- Ge2SiN4 (No. 122), +2% uniaxial strain along [001], other dimensions held: GW (G0W0@r2SCAN) theoretical band gap 4.35 eV
- rubidium rhenium chloride Rb2ReCl6 (No. 225): GW (G0W0@r2SCAN) theoretical band gap 3.76 eV
- CsNa2Cl3 (P-3m1): DFT-LDA (remark: without LO-TO splitting) highest phonon wavenumber at q = 0 (without LO–TO splitting) 232 cm⁻¹
- Ta2Pd2AlIn intermetallic (No. 115): r²SCAN (remark: doubtful) hole effective mass mh* harmonically averaged over directions 0.155 m0
- V4Pt3Co intermetallic (No. 123): SevenNet-0 (machine-learned potential) (remark: without LO-TO splitting) highest phonon wavenumber at q = 0 (without LO–TO splitting) 233 cm⁻¹
- indium gallium aluminum arsenide InGa3Al3As7 (No. 160), -2.25% biaxial strain in the (0001) plane: HSE unit-cell edge length a 3.968 Å, c lattice constant 70.53 Å, calculated density 4.815 g/cc, average nearest-neighbour interatomic distance 2.448 Å, min. In–1NN distance 2.541 Å, longest In–neighbour distance in the first coordination sphere 2.625 Å
- In3Al2N4Sb (R3m): SevenNet-l3i5 (machine-learned potential) (remark: without LO-TO splitting) highest phonon wavenumber at q = 0 (without LO–TO splitting) 579 cm⁻¹
- PtAu2AgIn2 intermetallic (No. 160), at 6 GPa: GGA-PBEsol DOS within ~0.2 eV of EF 0.374 states/eV per atom
- silver aluminum disulfide (AgAlS2) (No. 160): r²SCAN median energy of optical transitions 6.344 eV
- C7H5Br2NO2 (No. 2), at 2 GPa: PBEsol+D3 theoretical band gap 2.58 eV
- Pb2Sn2SeS3 (No. 65), -0.5% uniaxial strain along [001]: r²SCAN theoretical band gap 0.00 eV
- Ti3Mn2Pd intermetallic (No. 123): HSE (remark: doubtful: the average over energy may be far from the value at the Fermi level itself, and can even change the other way) DOS within ~0.2 eV of EF 0.131 states/eV per atom